Simulation summary

beta-palladium hydride
functional: RPBE
E_form: 0.02 eV/atom